{"compound": "BiMgTaO₆", "space_group": "P-42₁m", "system": "element: O", "method": "DFT (r2SCAN)", "surface V_O formation energy [eV]": -0.78}
{"compound": "Ti₂Co₃Si (10-10)", "space_group": "P6₃/mmc", "method": "DFT (r2SCAN)", "surface energy σ [J/m2]": 2.70}
{"compound": "WNi₂P₄", "space_group": "P-6m2", "method": "DFT (r2SCAN)", "average volume per atom [Å³ per atom]": 13.9}
{"compound": "Sc2Zr3S9", "space_group": "R-3m", "method": "DD-r2SCANH with spin-orbit coupling", "calculated bandgap [eV]": 2.06}
{"compound": "Nb4BS4", "space_group": "I4/mcm", "system": "(100) surface", "method": "DFT (r2SCAN)", "WF [eV]": 5.66}
{"compound": "SiC", "space_group": "P4₂/mnm", "method": "DFT (r2SCAN)", "crystallographic density Dx [g/cc]": 3.09, "ΔE vs. competing phases [meV/atom]": 84, "crystal binding energy relative to isolated atoms [eV/atom]": 6.36, "experiment": "SiC (4H, P63mc): density 3.211 g/cm³; SiC (phase not stated): cohesive energy 1230 kJ/mol, or 6.374 eV per atom"}
{"compound": "RhTa7Nb7TcO40", "space_group": "Cm", "system": "(101) surface", "method": "DFT (r2SCAN)", "remark": "may be polar", "surface energy σ [J/m2]": 0.98}
{"compound": "Co₂Ni₂Ge", "space_group": "R-3m", "method": "DFT (r2SCAN)", "incompressibility [GPa]": 194}
{"compound": "CsRbInGaO₄", "space_group": "I-4", "method": "hybrid DFT (HSE06)", "magnetic moment [μB per atom]": 0.00}
{"compound": "GaSbSiSe₂", "space_group": "P6₃mc", "method": "r2SCAN+rVV10", "incompressibility [GPa]": 37}
{"compound": "tetragonal TiRh", "method": "DFT (r2SCAN)", "crystallographic density Dx [g/cc]": 8.50, "ΔE vs. competing phases [meV/atom]": 24, "crystal binding energy relative to isolated atoms [eV/atom]": 5.85, "DOS at EF [per eV per atom]": 1.12, "experiment": "TiRh (phase not stated): density 8.31 g/cm³"}
{"compound": "Co3Ni3GeP2", "space_group": "P-62m", "system": "(21-31) surface, no spin", "method": "DFT (LDA)", "surface energy σ [J/m2]": 2.16}
{"compound": "AlWO₄", "space_group": "P2₁/c", "method": "r2SCAN+U", "largest atomic magnetic moment [μ_B]": 0.42, "saturation magnetisation μ_0M_s [T]": 0.00, "energy of the lowest non-ferromagnetic order relative to the ferromagnetic state [meV per magnetic atom]": -26.1}
{"compound": "In₂VO₄(AsO₄)", "space_group": "Amm2", "method": "r2SCAN+rVV10", "crystallographic density Dx [g/cc]": 5.10, "ΔE vs. competing phases [meV/atom]": 16, "crystal binding energy relative to isolated atoms [eV/atom]": 4.98}
{"compound": "Cs₈(SH)₄(SeH)₃F (120)", "space_group": "Pm", "method": "r2SCAN+rVV10", "surface energy σ [J/m2]": 0.27}
{"compound": "OsIrSiP₇", "space_group": "P2₁", "method": "DD-r2SCANH with spin-orbit coupling", "calculated bandgap [eV]": 1.75}